Computed values

crystal; symmetry; system; method; electron affinity χ [eV]
orthorhombic CsHgSe₃Y; Cmcm; (110) slab, 4.1 Å slab; r2SCAN meta-GGA; 2.83